1. V2CrMnSi in R3m, (11-20) surface: DFT (r2SCAN) surface energy 2.5 J/m²
2. Al2SnO5 in Cm: DFT (r2SCAN) net moment 0.0 μB per atom